Calculated properties

formula  space group  system  method  remark  formation energy from the elements [eV/atom]
rhombohedral HgRh3PdLa  R3m  -  DFT-r2SCAN  -  -0.37
rhombohedral TcAg2I6  R-3  nanosheet, 1 ML  rev-vdW-DF2  doubtful: it includes the strain energy of another functional's geometry  -0.28
In2Al4AsPSb4  Cm  -  AM05  doubtful: it includes the strain energy of another functional's geometry  -0.12
Zr2Ir2SiGe  Pmn21  -  SevenNet-0 (machine-learned potential)  -  -0.99